## SrRuO3 (I4/mcm), +1.5% uniaxial strain along [100]
PW91 results
density of states within about 0.2 eV of the Fermi energy: 0.458 states/eV per atom
spin polarization near EF: -29.42 %
maximum atom-resolved spin moment: 1.190 Bohr magnetons
lab value: unstrained SrRuO3 (perovskite, Pnma): ordered moment = 1.4 μB (for Ru, neutron diffraction)

## AgCoCuSn (F-43m, No. 216), 2.5 GPa
PBEsol results
density of states within about 0.2 eV of the Fermi energy: 0.680 states/eV per atom
average vF: 4.670 10⁵ m/s
spin polarization near EF: -28.29 %

## MnFeCo3Ni3 (P4mm), +2% uniaxial strain along [110]
PBE results
density of states within about 0.2 eV of the Fermi energy: 1.081 states/eV per atom
spin polarization near EF: -9.22 %
maximum atom-resolved spin moment: 2.658 Bohr magnetons

## AlMnNi2 (Fm-3m, No. 225)
LDA results
density of states within about 0.2 eV of the Fermi energy: 0.687 states/eV per atom
average vF: 4.089 10⁵ m/s
spin polarization near EF: -32.42 %
maximum atom-resolved spin moment: 3.075 Bohr magnetons

## MoN2Zr (P-6m2, No. 187), biaxial ε∥ = -2%, (10-10) plane
PBE results
density of states within about 0.2 eV of the Fermi energy: 0.506 states/eV per atom

## B2Co3Zr (P6/mmm, No. 191)
optB88-vdW results
density of states within about 0.2 eV of the Fermi energy: 0.527 states/eV per atom

## TaC (tantalum monocarbide) (P6_3/mmc, No. 194)
WC results
density of states within about 0.2 eV of the Fermi energy: 0.421 states/eV per atom
average vF: 6.493 10⁵ m/s

## CN2NbW2 (Cm, No. 8), biaxial ε∥ = +0.75%, (001) plane
PBE results
density of states within about 0.2 eV of the Fermi energy: 0.307 states/eV per atom

## Ag3Au2In2Pd3 (Pm, No. 6), 42% unlike-species pairs, Pm ordering
PBE results
density of states within about 0.2 eV of the Fermi energy: 0.304 states/eV per atom

## HfNiRu2Si4 (Pm, No. 6), -0.5% strain applied along the [001] axis
r²SCAN results
density of states within about 0.2 eV of the Fermi energy: 0.297 states/eV per atom
E(ε) − E(0): 0.156 meV per atom
σ (uniaxial, tension positive): -0.691 GPa

## CuSSeV (Pmm2, No. 25), biaxial ε∥ = -0.5%, (001) plane
AM05 results
density of states within about 0.2 eV of the Fermi energy: 0.448 states/eV per atom
average vF: 2.469 10⁵ m/s
spin polarization near EF: 99.84 %
maximum atom-resolved spin moment: 1.881 Bohr magnetons

## Sc4IrPtGa2 (R-3m), +0.8% biaxial strain in the (0001) plane
PBE results
density of states within about 0.2 eV of the Fermi energy: 0.486 states/eV per atom

## ZrSi (Fm-3m)
LDA results
density of states within about 0.2 eV of the Fermi energy: 0.243 states/eV per atom
average vF: 4.598 10⁵ m/s
ΔE relative to Pnma: 270.4 meV per atom
Voigt–Reuss–Hill shear modulus: 53.18 GPa
modulus of elasticity (Hill average): 140.1 GPa
Voigt-Reuss-Hill Poisson ratio ν_VRH: 0.317

## L12 Ir3Pa, biaxial ε∥ = +1.2%, (001) plane
r²SCAN results
density of states within about 0.2 eV of the Fermi energy: 0.453 states/eV per atom
average vF: 6.468 10⁵ m/s
E(ε) − E(0): 6.697 meV per atom
direction-averaged in-plane stress σip (positive for tension): 5.239 GPa

## TaInS2 (P63/mmc)
WC results
density of states within about 0.2 eV of the Fermi energy: 0.375 states/eV per atom

## In5IrLa (P4/mmm, No. 123), biaxial ε∥ = -0.8%, (001) plane
LDA (VWN)+SOC results
density of states within about 0.2 eV of the Fermi energy: 0.332 states/eV per atom

## C2Ge2PbSi3 (Cmm2, No. 35), -3% strain applied along the [001] axis
PBE results
density of states within about 0.2 eV of the Fermi energy: 0.311 states/eV per atom
E(ε) − E(0): 4.333 meV per atom
σ (uniaxial, tension positive): -2.717 GPa

## BiFeO6PbSr (F-43m, No. 216), lattice fixed to that of BaSrFeBiO6
PBEsol results
remark: doubtful
density of states within about 0.2 eV of the Fermi energy: 0.162 states/eV per atom
spin polarization near EF: -80.84 %

## ordered Hf0.6Zr0.4N (I4/mmm, No. 139), under +2.25% shear between [100] and [001]
r²SCAN results
density of states within about 0.2 eV of the Fermi energy: 0.298 states/eV per atom

## CaMg3 (I4/mmm, No. 139), lattice fixed to that of CaAg3
PBE results
density of states within about 0.2 eV of the Fermi energy: 0.623 states/eV per atom
average vF: 5.653 10⁵ m/s

## MoS10Ta4, freestanding sheet, under an in-plane biaxial strain of +1.6%
PBE results
density of states within about 0.2 eV of the Fermi energy: 0.522 states/eV per atom
E(ε) − E(0): 7.622 meV per atom
mean in-plane 2D stress (positive = tensile): 2.338 N/m

## CoPt2Si6 (Immm, No. 71), lattice fixed to that of CoNi2Si6
optB86b-vdW results
density of states within about 0.2 eV of the Fermi energy: 0.141 states/eV per atom

## GaMgRuZr (F-43m, No. 216)
PBE results
density of states within about 0.2 eV of the Fermi energy: 0.608 states/eV per atom
average vF: 4.445 10⁵ m/s

## CdZrNi2In (Cmmm), +1% uniaxial strain along [001]
RPBE results
density of states within about 0.2 eV of the Fermi energy: 0.614 states/eV per atom